B3LYP-D4/C-PCM with no outer waters gives [Mg(NH$_3$)(H$_2$O)$_5$]²⁺ in aqueous solution (octahedral, S = 0) a bond length from Mg to ammonia of 2.158 Å, a shortest bond length from Mg to water of 2.093 Å and a longest bond length from Mg to water of 2.101 Å.